crystal & system & theory & remark & shortest distance across the vacancy, Si-Si (charge state 0) [Å] \\
\hline
O vacancy close to the Si(001)/Si$_2$N$_2$O interface & layer: amorphous Si$_2$N$_2$O, distance from interface 2: 1.8 Å, bonded atoms: 2 Si & DFT-HSE06 & one site in one model; the defect moves or rebonds away from this site & 3.98 \\